We ran HSE06 on Ca4(O2)F6 in No. 65 and found that its computed least direct gap is 5.96 eV. When VMnCo4Ge2 in No. 38 (non-spin-polarized) is calculated with r2SCAN, the volume is 11.2 Å³/atom. We ran r2SCAN on KTaSb2O6 in No. 7 and found that its volume is 17.4 Å³/atom. When the (221) L12 TiNi3 surface in No. 221 (non-spin-polarized) is calculated with r2SCAN, the work function is 4.38 eV. When ThSn2N in Cmcm is calculated with r2SCAN+rVV10, the density is 8.28 g/cm³, the energy above competing phases is 98 meV/atom, the cohesive energy is 5.47 eV/atom and the states at Fermi level is 0.38 per eV per atom. We ran r2SCAN+rVV10 on the (101) LiGeNbO5 surface in No. 62 and found that its surface energy is 1.25 J/m2. When Cs4Rb2Ti2O7 in No. 14 is calculated with r2SCAN, the density is 4.36 g/cm³, the energy above competing phases is -2 meV/atom and the cohesive energy is 4.63 eV/atom. When InAsTe in No. 62 is calculated with rev-vdW-DF2, the computed band gap is 0.23 eV. When the (11-20) h-YInO3 surface is calculated with r2SCAN, the surface energy is 1.03 J/m2. We ran r2SCAN+rVV10 on the (021) V7SbO20 surface in No. 1 and found that its surface energy is 0.53 J/m2. We ran r2SCAN on Cs3CuO3 in No. 2 and found that its bulk modulus is 30 GPa. We ran HSE06+D3 on BiGeSe3 in R-3 and found that its computed least direct gap is 0.71 eV, its density is 6.56 g/cm³ and its energy above competing phases is -11 meV/atom. We ran r2SCANh on GaSiSb in No. 92 and found that its volume is 26.1 Å³/atom. When La3BiThO4Te in No. 99 is calculated with HSE06, the computed least direct gap is 1.04 eV, the density is 7.89 g/cm³ and the energy above competing phases is 52 meV/atom. When YSiBrF4 in No. 11 is calculated with r2SCAN, the density is 3.09 g/cm³, the energy above competing phases is 135 meV/atom and the cohesive energy is 5.16 eV/atom. We ran Boltzmann equation in PET-MAD, on a structure that the potential relaxed and DFT didn't on PtGa2GeS4 in No. 1 (temperature: 300) and found that its mean lattice thermal conductivity at 300 K by the Boltzmann equation in a learned potential is 10.84 W/(m K), its lattice thermal conductivity in its best direction at 300 K by the Boltzmann equation in a learned potential is 12.72 W/(m K), its lattice thermal conductivity in its worst direction at 300 K by the Boltzmann equation in a learned potential is 9.08 W/(m K), its ratio of the best direction's lattice thermal conductivity to the worst's at 300 K by the Boltzmann equation in a learned potential is 1.40, its mean lattice thermal conductivity with one isotope of each element at 300 K by the Boltzmann equation in a learned potential is 10.98 W/(m K) and its mean width of the phonons, as a share of their frequency, at 300 K by the Boltzmann equation in a learned potential is 0.80 %. We ran HSE06 on Be4SeS3 in No. 121 (temperature: 300) and found that its lattice thermal conductivity in its best direction at 300 K by the Boltzmann equation in HSE06 is 71.43 W/(m K), its mean lattice thermal conductivity with one isotope of each element at 300 K by the Boltzmann equation in HSE06 is 82.86 W/(m K), its share of the heat-carrying phonons' scattering that is by four-phonon collisions at 300 K by the Boltzmann equation in HSE06 is 3.5 %, its free path beyond which half of the heat is carried at 300 K by the Boltzmann equation in HSE06 is 286.7 nm, its lattice thermal conductivity along a at 300 K by the Boltzmann equation in HSE06 is 66.85 W/(m K) and its lattice thermal conductivity along b at 300 K by the Boltzmann equation in HSE06 is 66.85 W/(m K). When the (101) Ge3SiS8 surface in No. 5 is calculated with r2SCAN+rVV10, the surface energy is 0.61 J/m2. When LiAuGe2Cl6 in No. 148 is calculated with r2SCAN, the shear modulus is 4 GPa and the Young's modulus is 10 GPa. We ran r2SCAN on the (10-14) ZrTiN2 surface in No. 166 and found that its surface energy is 1.50 J/m2. We ran HSE06 on BaWO3F2 in No. 31 and found that its formation energy is -2.93 eV/atom. We ran r2SCAN0 on Sr3Sc2Si3O12 in No. 230 (remark: without LO-TO splitting) and found that its highest zone-center phonon frequency is 997 cm-1. In the lab, ZnMoO4 (P-1) shows a density of 4.34 g/cm³. When ZnMoO4 in P2/c is calculated with r2SCAN, the density is 5.72 g/cm³, the energy above competing phases is -26 meV/atom and the cohesive energy is 5.06 eV/atom. When GaSiAsSe in No. 164 is calculated with HSE06, the computed band gap is 1.24 eV. We ran r2SCAN on Hf4TeS in P-3m1 and found that its volume is 21.3 Å³/atom. When Ti5NbTe2 in No. 115 is calculated with r2SCAN+rVV10, the net magnetic moment is 0.00 μB/atom. When K4BaU3O12 in No. 42 is calculated with DD-r2SCANH with spin-orbit coupling, the excess of the least direct gap over the band gap by DD-r2SCANH is 0.17 eV. When orthorhombic Ni4B3 is calculated with Meep, on r2SCAN, the wire-grid extinction ratio at 365 nm is 23.5 dB and the wire-grid transmittance at 365 nm is 65 %. When InSbTeSe2 in No. 160 (temperature: 900, bands: hse06, carriers: holes, doping: 19) is calculated with perturbation theory (r2SCAN), the electronic permittivity, as AMSET was given it is 15.3. When ZrO2 (P21/c) is measured, the shear modulus is 96 GPa (monoclinic, polycrystal, 298 K) and the Young's modulus is 250 GPa (monoclinic). When m-ZrO2 is calculated with r2SCAN, the shear modulus is 92 GPa and the Young's modulus is 236 GPa. We ran r2SCAN on V2Fe4GeSi in P4/mmm and found that its shear modulus is 116 GPa and its Young's modulus is 291 GPa. When Ba3Zn2Ge4 in No. 189 is calculated with r2SCAN, the shear modulus is 36 GPa and the Young's modulus is 86 GPa.